DFT results

At the TM level, the Ta-Au-Al compound Ta<sub>2</sub>AuAl (Cmm2) shows a formation enthalpy of -0.15 eV/atom.
According to GFN1-xTB (tight binding), Ga4AlP5 (Imm2) has a compression modulus of 69 GPa.
According to PET-OMat-S (machine-learned potential), Br<sub>6</sub>KNaTe (P312) (uniaxial [11-20] strain of -0.5%) has an E<sub>strain</sub> of 0.024 meV/atom and a tension-positive uniaxial stress of -0.043 GPa.
According to HSE06 hybrid DFT, the Ag-Ti compound AgTi (Cmme) (at the lattice parameters of MgTi) has a density of states within about 0.2 eV of the Fermi energy of 0.591 states/eV per atom and a mean Fermi speed of 3.262 10⁵ m/s.